DFT results

## tetragonal Ga2Mn2Sm (space group I4/mmm)
r2SCAN results
remark: not the ground state
magnetic moment: 2.6 μB per atom

## CoNi3 (space group I4/mmm)
PET-OMat-S (machine-learned potential) results
ΔH_f: 0.0 eV atom⁻¹

## tetragonal Ga4Ru3Mn (space group P4/mmm)
PBEsol results
remark: without LO-TO splitting
ω_max(Γ): 244 cm^-1

## B2 AlIr (space group Pm-3m), under uniaxial strain of -0.75% in the [001] direction
PBEsol results
V/N: 13 Å³ per atom

## Ac2OH4 (space group R-3m)
PBEsol results
B_0: 83 GPa

## tetragonal Ga4ZnPd3Sr2 (space group P-4m2)
PET-OMat-S (machine-learned potential) results
remark: without LO-TO splitting
ω_max(Γ): 183 cm^-1

## tetragonal CaC2 (calcium carbide) (space group I4/mmm), under biaxial strain of -3.6% in the (110) plane, other dimensions fixed
GLLB-SC results
hole eff. mass (directional harmonic avg.): 2.081 m_0

## monoclinic AlV5 (space group C2/m)
r2SCAN results
elastic Debye temperature θ_D: 408.7 K

## TaNiCo4 (space group F-43m)
PBEsol results
density: 11.43 g/cm³
mean distance to the closest neighbouring atom: 2.424 Å
a-axis length: 6.512 Å
Ni-site bond length averaged over the 16 nearest neighbours: 2.728 Å

## tetragonal Pb3CGe2 (space group P-4m2)
MACE-MPA-0 (machine-learned potential) results
lowest optical-branch frequency at the BZ center (negative for an imaginary mode): 26.52 cm^-1

## triclinic InSeCl7 (space group P1), at p = 2 GPa
r2SCAN0 results
calculated minimum vertical band gap: 5.119 eV

## orthorhombic In2TlHg3Y3Mg3 (space group Imm2), applied [010]–[001] shear of +1.5%
r2SCAN results
calculated band gap: 0.0 eV

## Mn2PbAl (space group P4/mmm), on the lattice of Mn2GaAl
PBEsol+DMFT results
calculated band gap: 0.0 eV

## tetragonal BiFe2O (space group I41/amd)
PBEsol results
V/N: 16 Å³ per atom

## Bi3SbTe6 (space group R-3m), at 2 GPa
GFN1-xTB (tight binding) results
V/N: 29 Å³ per atom

## FeCoPCl (space group Pmm2), on the lattice of FeCoPBr
r2SCAN+rVV10 results
N(E) within ~0.2 eV of E_F: 0.653 states/eV per atom
average Fermi velocity: 2.276 10⁵ m/s